Computed values

[DFT (r2SCAN)] V12Co8ZnSi3 (02-21) (R-3m): surface energy = 2.6 J/m²
[DFT (LDA)] Ta7Si5As6S (P-4m2): calculated band gap = 0.0 eV